Q: What does ωB97X-D3(BJ) give for the homogeneous gas-phase protolytic reaction between MoO₂(NH₂)Cl and NH₃ producing MoO₂(NH₂)₂ and HCl?
A: The Mo-N distance (new bond, first product) is 1.93 Å, the first-product Mayer bond order for the newly created Mo–N bond is 1.02, the Hirshfeld charge q(Mo) in the first product is 0.94 e, the length of the newly formed H–Cl bond in the second product is 1.28 Å and the second-product Mayer bond order for the newly created H–Cl bond is 0.99.